YSc5In2N8 (R3m) was studied in r²SCAN, where its volume per atom equals 12.1 Å³ per atom.
Within PW91, GaAl2AsSb2 (Pm) (+1.5% shear strain between [010] and [100]) is found to have a computed min. direct gap of 0.347 eV.
Within PBE, a sheet of Sb2SeTe2 (+1% biaxial strain in its plane) is found to have an electron affinity of 4.55 eV.
Within LDA, HFeSe2 (Pnnm) is found to have a computed band-gap energy of 0.00 eV.
Within LDA, RuRhCo2 (P3m1) (+1.5% biaxial strain in the (0001) plane, other dimensions held) is found to have a net magnetic moment μ of 0.69 μB per atom.
Al3Co (Imm2) was studied in revTPSS, where its DOS near E_F (about ±0.2 eV) equals 0.342 states/eV per atom and its Fermi-surface average of v_F equals 4.548 10⁵ m/s.
CSi3 (P3m1) (+1% uniaxial strain along [0001]) was studied in PET-OMAD-S (machine-learned potential) (remark: without LO-TO splitting), where its highest-frequency Γ mode without LO–TO splitting equals 682 cm^-1.
ZrPt3Se5Te3 (P3m1) was studied in PET-OMAD-S (machine-learned potential) (remark: doubtful: it includes the strain energy of another functional's geometry), where its formation energy equals -0.60 eV atom⁻¹.
Within rev-vdW-DF2, ordered GeS0.25Se0.75 (Pmc2_1) (-1% uniaxial strain along [100]) is found to have a m_e* of 0.24 mₑ.
A freestanding sheet of As2S3 (+2% uniaxial strain in its plane, at right angles to a shortest lattice vector, other dimensions held) was studied in SCAN, where its electron affinity equals 3.83 eV.
Within r2SCAN+D3(BJ), ZnCdGaAl3O8 (R3m) is found to have a m_e* of 0.33 mₑ.
InBi (P4/nmm) was studied in PBEsol, where its a equals 4.884 Å, its c equals 4.910 Å, its ρ_calc equals 9.179 g/cm^3 and its mean nearest-neighbour (NN) spacing equals 3.113 Å. Experiment gives InBi (P4/nmm) a = 5.015, c = 4.78 Å.
Within vdW-DF-cx, Pb2HfNbO6 (P4/mmm) (remark: doubtful: it includes the strain energy of another functional's geometry) is found to have a formation energy of -2.55 eV atom⁻¹.
Td-WTe2 (-3.6% biaxial strain in the (001) plane, other dimensions held) was studied in r2SCAN+D3(BJ), where its DOS near E_F (about ±0.4 eV) equals 0.208 states/eV per atom, its energy relative to the unstrained structure equals 45.42 meV per atom and its direction-averaged in-plane stress σ_ip (positive for tension) equals -8.342 GPa.
Within AM05, TiTa2 (Fd-3m) (remark: doubtful) is found to have a volume per atom of 18.4 Å³ per atom.
Within HSE06, Bi2FeAlO6 (R3) (+2.25% shear strain between [1-100] and [0001]) is found to have a net magnetic moment μ of 0.50 μB per atom.
Within PBE, NaCl-type LaBi (on the lattice of LaSb) is found to have a DOS near E_F (about ±0.2 eV) of 0.162 states/eV per atom, a Fermi-surface average of v_F of 5.638 10⁵ m/s, a Voigt–Reuss–Hill shear modulus of 28.46 GPa, an E_VRH of 73.25 GPa, a single-crystal elastic constant C11 of 143.7 GPa and a single-crystal elastic constant C12 of 14.14 GPa.
LiInSe2 (Pna2_1) (-1% biaxial strain in the (010) plane) was studied in CHGNet 0.3.0 (machine-learned potential), where its energy relative to the unstrained structure equals 0.349 meV per atom and its direction-averaged in-plane stress σ_ip (positive for tension) equals -0.208 GPa.
Within PET-OMat-S (machine-learned potential), TaWTi (P3m1) is found to have a single-crystal elastic constant C11 of 132.7 GPa, a single-crystal elastic constant C12 of 147.6 GPa, a single-crystal elastic constant C13 of 151.2 GPa, a single-crystal elastic constant C33 of 221.8 GPa and a single-crystal elastic constant C44 of -88.75 GPa.
Within PBEsol, tetrataenite (NiFe) (+1% biaxial strain in the (001) plane) is found to have an a of 2.498 Å, a c of 3.489 Å, a ρ_calc of 8.739 g/cm^3, a mean nearest-neighbour (NN) spacing of 2.482 Å, a shortest bond length from Fe to its first coordination sphere of 2.482 Å and a maximum distance from Fe to its first-shell neighbors of 2.498 Å. In experiments on unstrained NiFe (tetrataenite, P4/mmm), a = 2.533, c = 3.582 Å (X-ray diffraction) and the density is 8.28 g/cm³.
Within r2SCAN+rVV10, CdCl2-type NiCl2 (+2% biaxial strain in the (0001) plane, other dimensions held) (remark: without LO-TO splitting) is found to have a highest-frequency Γ mode without LO–TO splitting of 267 cm^-1.
AlB3N4 (P3m1) (-1% biaxial strain in the (11-20) plane) was studied in PBE, where its relative change in the (11-20) interplanar spacing equals 0.380 %.
Within MACE-MPA-0+D3(BJ) (machine-learned potential), ordered SnS1.8Se0.2 (P3m1) is found to have a single-crystal elastic constant C44 of 12.08 GPa and a Poisson's ratio (Voigt–Reuss–Hill average) of 0.249.
Mg2CuGeO4 (Cm) (-0.75% uniaxial strain along [001]) was studied in rev-vdW-DF2, where its a equals 4.274 Å, its unit-cell parameter b equals 4.189 Å, its c equals 9.474 Å, its ρ_calc equals 4.984 g/cm^3, its mean nearest-neighbour (NN) spacing equals 2.020 Å and its shortest bond length from Mg to its first coordination sphere equals 2.010 Å.